DFT results

## Cu2HgGeS2Te2 [Fmm2, no. 42]
MACE-MPA-0 (machine-learned potential) results
heat of formation: -0.19 eV atom⁻¹

## ordered Mg0.8Cd0.2O [C2/m, no. 12]
DFT-r2SCAN results
heat of formation: -2.62 eV atom⁻¹

## LaPt3P [P4mm]
OFR2 results
heat of formation: -1.07 eV atom⁻¹

## CeIr [P63/mmc, no. 194]
DFT-PBEsol results
heat of formation: -0.66 eV atom⁻¹

## VTa3Nb2C6 [P3m1, no. 156]
MACE-MPA-0 (machine-learned potential) results
heat of formation: -0.56 eV atom⁻¹

## Au3Pd2In [P-6m2, no. 187]
DFT-r2SCAN results
remark: doubtful: it includes the strain energy of another functional's geometry
heat of formation: -0.14 eV atom⁻¹

## MgSc2In [P4/mmm]
DFT-HSE06 results
heat of formation: -0.35 eV atom⁻¹

## LaFeGa5 [P4/mmm, no. 123]
DFT-PBEsol results
remark: not the ground state; doubtful
heat of formation: -0.39 eV atom⁻¹

## ordered Mg0.25Hg0.75O [Pmmm, no. 47]
DFT-PBEsol results
heat of formation: -0.80 eV atom⁻¹

## Cd2HgZnSe4 [P-4m2, no. 115]
DFT-PBEsol results
heat of formation: -0.49 eV atom⁻¹

## Au2InBS4 [I-4, no. 82]
DFT-PBEsol results
heat of formation: -0.23 eV atom⁻¹

## Sr4Zn2SbAsBi2 [Cm]
PET-OMAD-S (machine-learned potential) results
heat of formation: -0.79 eV atom⁻¹

## Cs2Rb3LiF6 [C2, no. 5]
BLYP results
remark: doubtful: it includes the strain energy of another functional's geometry
heat of formation: -2.70 eV atom⁻¹

## ilmenite LiNbO3
LAK results
heat of formation: -2.74 eV atom⁻¹
observed: LiNbO3 (hexagonal, R3c): formation enthalpy -1365.2 kJ/mol (298 K)

## Mn2SiMoC4 [P3m1, no. 156]
DFT-PBEsol results
heat of formation: 0.35 eV atom⁻¹

## In5AlAs3P3 [P3m1, no. 156]
DFT-PBEsol results
heat of formation: -0.23 eV atom⁻¹